rubidium copper bromide Rb2CuBr3 (Pnma, #62)
functional: r2SCAN+rVV10
rms displacement at 298 K (Rb, a): 0.155 Å
rms displacement at 298 K (Rb, b): 0.161 Å
rms displacement at 298 K (Rb, c): 0.158 Å
rms displacement at 298 K (Cu, a): 0.166 Å
rms displacement at 298 K (Cu, b): 0.187 Å
rms displacement at 298 K (Cu, c): 0.173 Å

calcium metagermanate (CaGeO3) (C2/c, #15)
functional: r2SCAN
rms displacement at 298 K (O, a): 0.091 Å
rms displacement at 298 K (O, b): 0.100 Å
rms displacement at 298 K (O, c): 0.092 Å

bismuth iron selenide BiFeSe (Pbca, #61)
functional: r2SCAN
rms displacement at 298 K (Bi, a): 0.096 Å
rms displacement at 298 K (Bi, b): 0.100 Å
rms displacement at 298 K (Bi, c): 0.101 Å
rms displacement at 298 K (Fe, a): 0.098 Å
rms displacement at 298 K (Fe, b): 0.098 Å
rms displacement at 298 K (Fe, c): 0.102 Å

ZnAl2Te2Se2 (P1, #1)
functional: r2SCAN+rVV10
rms displacement at 298 K (Te, a): 0.106 Å
rms displacement at 298 K (Te, b): 0.101 Å
rms displacement at 298 K (Te, c): 0.104 Å
rms displacement at 298 K (Se, a): 0.103 Å
rms displacement at 298 K (Se, b): 0.106 Å
rms displacement at 298 K (Se, c): 0.098 Å

lithium tantalum oxide Li5TaO5 (C2/m, #12)
functional: r2SCAN
rms displacement at 298 K (Li, a): 0.112 Å
rms displacement at 298 K (Li, b): 0.107 Å
rms displacement at 298 K (Li, c): 0.103 Å
rms displacement at 298 K (Ta, a): 0.060 Å
rms displacement at 298 K (Ta, b): 0.059 Å
rms displacement at 298 K (Ta, c): 0.058 Å

scandium germanide Sc5Ge4 (Pnma, #62)
functional: r2SCAN
rms displacement at 298 K (Sc, a): 0.089 Å
rms displacement at 298 K (Sc, b): 0.084 Å
rms displacement at 298 K (Sc, c): 0.083 Å
rms displacement at 298 K (Ge, a): 0.086 Å
rms displacement at 298 K (Ge, b): 0.080 Å
rms displacement at 298 K (Ge, c): 0.083 Å

hexagonal antiperovskite Ba3SbN
functional: r2SCAN+rVV10
rms displacement at 298 K (Ba, c): 0.153 Å
rms displacement at 298 K (Ba, perpendicular to c): 0.122 Å
rms displacement at 298 K (Sb, c): 0.137 Å
rms displacement at 298 K (Sb, perpendicular to c): 0.114 Å
rms displacement at 298 K (N, c): 0.110 Å
rms displacement at 298 K (N, perpendicular to c): 0.119 Å

HfTi5N5 (C2/m)
functional: r2SCAN
rms displacement at 298 K (N, a): 0.059 Å
rms displacement at 298 K (N, b): 0.060 Å
rms displacement at 298 K (N, c): 0.059 Å

SrB2C2 (I4/mcm, #140)
functional: r2SCAN
rms displacement at 298 K (Sr, c): 0.073 Å
rms displacement at 298 K (Sr, perpendicular to c): 0.071 Å
rms displacement at 298 K (B, c): 0.077 Å
rms displacement at 298 K (B, perpendicular to c): 0.058 Å
rms displacement at 298 K (C, c): 0.093 Å
rms displacement at 298 K (C, perpendicular to c): 0.056 Å

Ge2O3F2 (P-1)
functional: r2SCAN
rms displacement at 298 K (F, a): 0.079 Å
rms displacement at 298 K (F, b): 0.078 Å
rms displacement at 298 K (F, c): 0.076 Å

tantalum diarsenide (TaAs2) (C2/m, #12)
functional: r2SCAN
rms displacement at 298 K (Ta, a): 0.052 Å
rms displacement at 298 K (Ta, b): 0.053 Å
rms displacement at 298 K (Ta, c): 0.052 Å
rms displacement at 298 K (As, a): 0.060 Å
rms displacement at 298 K (As, b): 0.066 Å
rms displacement at 298 K (As, c): 0.061 Å

trinickel boride (Ni3B) (Cmcm, #63)
functional: r2SCAN
rms displacement at 298 K (Ni, a): 0.078 Å
rms displacement at 298 K (Ni, b): 0.069 Å
rms displacement at 298 K (Ni, c): 0.066 Å
rms displacement at 298 K (B, a): 0.071 Å
rms displacement at 298 K (B, b): 0.097 Å
rms displacement at 298 K (B, c): 0.091 Å

LiSmO2 (P21/c)
functional: r2SCAN
rms displacement at 298 K (O, a): 0.075 Å
rms displacement at 298 K (O, b): 0.075 Å
rms displacement at 298 K (O, c): 0.081 Å

Na2Zn(SeO4)2·2H2O (P-1, #2)
functional: r2SCAN
rms displacement at 298 K (O, a): 0.119 Å
rms displacement at 298 K (O, b): 0.121 Å
rms displacement at 298 K (O, c): 0.118 Å

gadolinium yttrium oxide Gd7YO12 (I212121, #24)
functional: r2SCAN
rms displacement at 298 K (O, a): 0.078 Å
rms displacement at 298 K (O, b): 0.078 Å
rms displacement at 298 K (O, c): 0.078 Å

calcium bismuthide (Ca3Bi2) (P-3m1, #164)
functional: r2SCAN+rVV10
rms displacement at 298 K (Ca, c): 0.165 Å
rms displacement at 298 K (Ca, perpendicular to c): 0.129 Å
rms displacement at 298 K (Bi, c): 0.152 Å
rms displacement at 298 K (Bi, perpendicular to c): 0.116 Å

Cd(H2PO4)2·2H2O (P21/c, #14)
functional: r2SCAN+rVV10
rms displacement at 298 K (Cd, a): 0.114 Å
rms displacement at 298 K (Cd, b): 0.096 Å
rms displacement at 298 K (Cd, c): 0.106 Å
rms displacement at 298 K (H, a): 0.170 Å
rms displacement at 298 K (H, b): 0.167 Å
rms displacement at 298 K (H, c): 0.161 Å

Ag2Zn(CO3)2 (R-3, #148)
functional: r2SCAN
rms displacement at 298 K (O, c): 0.152 Å
rms displacement at 298 K (O, perpendicular to c): 0.112 Å

strontium cobalt rhodium oxide Sr3CoRhO6 (C2/c, #15)
functional: r2SCAN+U
rms displacement at 298 K (Sr, a): 0.078 Å
rms displacement at 298 K (Sr, b): 0.075 Å
rms displacement at 298 K (Sr, c): 0.075 Å
rms displacement at 298 K (Co, a): 0.105 Å
rms displacement at 298 K (Co, b): 0.088 Å
rms displacement at 298 K (Co, c): 0.094 Å

h-lithium manganese borate
functional: r2SCAN+U
rms displacement at 298 K (Li, c): 0.117 Å
rms displacement at 298 K (Li, perpendicular to c): 0.101 Å
rms displacement at 298 K (Mn, c): 0.094 Å
rms displacement at 298 K (Mn, perpendicular to c): 0.087 Å
rms displacement at 298 K (B, c): 0.085 Å
rms displacement at 298 K (B, perpendicular to c): 0.076 Å

Ca5GeSe6 (C2/m)
functional: r2SCAN+rVV10
rms displacement at 298 K (Ca, a): 0.098 Å
rms displacement at 298 K (Ca, b): 0.098 Å
rms displacement at 298 K (Ca, c): 0.098 Å
rms displacement at 298 K (Ge, a): 0.142 Å
rms displacement at 298 K (Ge, b): 0.144 Å
rms displacement at 298 K (Ge, c): 0.145 Å

octalithium silicate (Li8SiO6) (P63cm, #185)
functional: r2SCAN
rms displacement at 298 K (Li, c): 0.099 Å
rms displacement at 298 K (Li, perpendicular to c): 0.101 Å
rms displacement at 298 K (Si, c): 0.061 Å
rms displacement at 298 K (Si, perpendicular to c): 0.064 Å
rms displacement at 298 K (O, c): 0.078 Å
rms displacement at 298 K (O, perpendicular to c): 0.079 Å

sodium stannate (Na2SnO3) (C2/c, #15)
functional: r2SCAN
rms displacement at 298 K (O, a): 0.074 Å
rms displacement at 298 K (O, b): 0.074 Å
rms displacement at 298 K (O, c): 0.077 Å

β-K2SO4-type thallium selenate
functional: r2SCAN
rms displacement at 298 K (Tl, a): 0.187 Å
rms displacement at 298 K (Tl, b): 0.211 Å
rms displacement at 298 K (Tl, c): 0.213 Å
rms displacement at 298 K (Se, a): 0.160 Å
rms displacement at 298 K (Se, b): 0.146 Å
rms displacement at 298 K (Se, c): 0.164 Å